{"formula": "ullmannite-type IrSbSe", "case": "N_Se", "xc": "r²SCAN with HSE06 band edges", "emission width at 300 K (electron capture at charge 0) [eV]": 0.39}
{"formula": "rhombohedral Nb3TaLi4O12", "sg": "R3", "case": "V_Nb^×, under Nb-rich growth conditions, 3a site at x = 0, y = 0, z = 0.86", "xc": "DFT (r2SCAN)", "defect formation energy [eV]": 13.98}
{"formula": "Ba3V0.5As1.5O8", "sg": "R-3m", "case": "disordered solid solution", "xc": "DFT (r2SCAN)", "volume [Å³/atom]": 15.8}
{"formula": "triclinic InZn3AgS5", "sg": "P1", "case": "H_i", "xc": "r²SCAN with HSE06 band edges", "transition level above valence band (+1/-1) [eV]": 1.94, "transition level below conduction band (+1/-1) [eV]": 0.47}
{"formula": "cubic Y2O3", "sg": "Ia-3", "case": "Al on Y's site next to Ca on Y's site", "xc": "hybrid DFT (HSE06)", "binding energy (positive if they attract) (Al_Y(+1) + Ca_Y(-1) → Al_Y–Ca_Y(0)) [eV]": 0.50, "binding energy (positive if they attract) (Al_Y(0) + Ca_Y(-1) → Al_Y–Ca_Y(-1)) [eV]": 0.11}
{"formula": "beta-HfMo2O8", "sg": "C2/c", "case": "(11-1) surface, ending in 2 O over O", "xc": "DFT (r2SCAN)", "filled surface states above valence top [eV]": 0.29, "tensile surface stress averaged over directions [N/m]": 1.3}
{"formula": "monoclinic hafnium oxide", "case": "nearest-neighbor Al_Hf–Y_Hf pair", "xc": "PBE0", "remark": "the host may rearrange around Al_Hf–Y_Hf(0); the host may rearrange around Al_Hf(+1)", "binding energy (positive if they attract) (Al_Hf(+1) + Y_Hf(-1) → Al_Hf–Y_Hf(0)) [eV]": 1.70}
{"formula": "GaAl4Sb5", "sg": "Imm2", "case": "Mg on Al's site, site 4d at 0 0.2 0.0, in the growth that favours it most", "xc": "r²SCAN+rVV10 with HSE06 band edges", "formation energy with Fermi level in mid gap [eV]": 0.17}
{"formula": "tetragonal GaIr2Nb2Sb", "sg": "I-42d", "case": "V_Nb", "xc": "r²SCAN with HSE06 band edges", "transition level above valence band (-2/-3) [eV]": 0.81, "transition level below conduction band (-2/-3) [eV]": 0.17}
{"formula": "monoclinic Sc2Ba2O5", "sg": "C2/c", "case": "(110) slab, top layer half a plane of O, then O and Ba", "xc": "DFT (r2SCAN)", "surface energy [J/m2]": 0.73}
{"formula": "orthorhombic ZnTmCsTe3", "sg": "Cmcm", "case": "V_Zn", "xc": "r²SCAN+rVV10 with HSE06 band edges", "remark": "further charges may be stable", "emission width at 300 K (electron capture at charge -1) [eV]": 0.37}
{"formula": "YSc3O6", "sg": "P21/m", "case": "interstitial H", "xc": "hybrid DFT (HSE06)", "transition level above valence band (+1/-1) [eV]": 3.60, "transition level below conduction band (+1/-1) [eV]": 0.67}